Calculated properties

formula & symmetry & system & method & average strain perpendicular to the loading direction [%] \\
\hline
Al$_{2}$B$_{6}$N$_{5}$P$_{3}$ & P3m1 & under uniaxial strain of +2% in the [1$\bar{1}$00] direction & r²SCAN & -0.565 \\
hexagonal LiO & - & under uniaxial strain of +0.75% in the [1$\bar{1}$00] direction & HSE & -0.149 \\
GeAs$_{2}$Te$_{4}$ & R$\bar{3}$m & under uniaxial strain of +2% in the [11$\bar{2}$0] direction & rev-vdW-DF2 & -0.663 \\
AmOCl & P4/nmm & under uniaxial strain of +1.5% in the [110] direction & GGA-PBEsol & -0.479 \\
Sn$_{9}$Si$_{2}$C & P3m1 & under uniaxial strain of -0.8% in the [1$\bar{1}$00] direction & r²SCAN & 0.195 \\
VHfCN & R3m & under uniaxial strain of -1.5% in the [1$\bar{1}$00] direction & r²SCAN & 0.348 \\
ε-Fe2N-type W$_{2}$C & - & under uniaxial strain of -0.8% in the [0001] direction & r²SCAN & 0.293 \\
scheelite-type BaWO$_{4}$ & - & under uniaxial strain of -2.4% in the [001] direction & HSE & 0.700 \\
Pb$_{4}$CdS$_{3}$Se$_{2}$ & I4/mmm & under uniaxial strain of +1.2% in the [001] direction & HSE & -0.069 \\
Ag$_{7}$Ga$_{2}$ intermetallic & P$\bar{3}$m1 & under uniaxial strain of -1% in the [0001] direction & r²SCAN & 0.290 \\
Hf$_{2}$TlC MAX phase & - & under uniaxial strain of +1.5% in the [0001] direction & r²SCAN & -0.238 \\
tantalum molybdenum nitride TaMoN & P4/nmm & under uniaxial strain of +2% in the [001] direction & r²SCAN & -0.443 \\